First-principles data

With BEEF-vdW, we obtain for WMnFeAl [#216] an elastic tensor component C44 of 148.3 GPa, a Poisson's ratio νH in the Hill approximation of 0.253, an isotropic aggregate VP of 6.412 km/s, a polycrystalline shear wave velocity of 3.689 km/s and a θD from the mean sound velocity of 524.0 K.